compound; space group; system; functional; remark; result
WNBr; -; 2D sheet; GGA-PBE; -; near-Fermi-level density of states (DOS, window half-width ≈ 0.2 eV) 0.552 states/eV per atom
Pr3ZnC; Pm-3m; on the lattice of Pr3CdC; r²SCAN; -; "near-Fermi-level density of states (DOS, window half-width ≈ 0.2 eV) 3.563 states/eV per atom; spin polarisation near the Fermi level 76.70 %; largest local spin magnetic moment μ_spin 2.066 μB"
PtPdTe2; Pmmm, #47; uniaxial [001] strain of +3%; SCAN; -; "near-Fermi-level density of states (DOS, window half-width ≈ 0.2 eV) 0.217 states/eV per atom; mean Fermi velocity ⟨vF⟩ 4.759 10⁵ m/s"
ZnCoTe2; P-3m1, #164; -; RPBE; -; "near-Fermi-level density of states (DOS, window half-width ≈ 0.2 eV) 0.746 states/eV per atom; mean Fermi velocity ⟨vF⟩ 3.998 10⁵ m/s"
VAlTe4; -; 2D sheet; GGA-PBEsol; not the ground state; "near-Fermi-level density of states (DOS, window half-width ≈ 0.2 eV) 0.573 states/eV per atom; spin polarisation near the Fermi level 47.10 %; largest local spin magnetic moment μ_spin 0.951 μB"
AuLuGe; P63mc, #186; -; r²SCAN; doubtful; near-Fermi-level density of states (DOS, window half-width ≈ 0.2 eV) 0.104 states/eV per atom
TaNbCN; P3m1; +2.4% biaxial strain in the (0001) plane; GGA-PBE; -; "near-Fermi-level density of states (DOS, window half-width ≈ 0.2 eV) 0.449 states/eV per atom; mean Fermi velocity ⟨vF⟩ 4.606 10⁵ m/s"
Cu2Mg; P6/mmm, #191; using the LaCu2 cell parameters; GGA-PBE; -; "near-Fermi-level density of states (DOS, window half-width ≈ 0.2 eV) 0.378 states/eV per atom; mean Fermi velocity ⟨vF⟩ 9.368 10⁵ m/s"
FeMnMo2; P4/mmm, #123; -; DFT-LDA; -; "near-Fermi-level density of states (DOS, window half-width ≈ 0.2 eV) 1.291 states/eV per atom; mean Fermi velocity ⟨vF⟩ 2.430 10⁵ m/s; spin polarisation near the Fermi level 22.71 %; largest local spin magnetic moment μ_spin 1.638 μB"
MoV3O6; R3, #146; -; r²SCAN+rVV10; doubtful; "near-Fermi-level density of states (DOS, window half-width ≈ 0.2 eV) 0.410 states/eV per atom; spin polarisation near the Fermi level 86.00 %; largest local spin magnetic moment μ_spin 1.626 μB"
Mo3Fe3AlGe; Pm; +2.4% biaxial strain in the (010) plane, other dimensions held; GGA-PBE; -; "near-Fermi-level density of states (DOS, window half-width ≈ 0.2 eV) 0.711 states/eV per atom; spin polarisation near the Fermi level -5.05 %; largest local spin magnetic moment μ_spin 2.267 μB; elastic strain energy 17.32 meV/atom; avg. in-plane stress (+ = tension) 8.209 GPa"
HfCrNbN3; Imm2; at 16 GPa; GGA-PBE; -; "near-Fermi-level density of states (DOS, window half-width ≈ 0.2 eV) 0.414 states/eV per atom; spin polarisation near the Fermi level 2.64 %; largest local spin magnetic moment μ_spin 2.166 μB"